Simulation summary

We ran GGA-PBEsol on monoclinic Fr2Rb2Cu3AgTe4 (#8) and found that its formation energy from the elements is -0.5 eV/atom. We ran r²SCAN+D3(BJ) on rhombohedral ZrTeHBr (#160) and found that its electron band mass is 0.80 mₑ.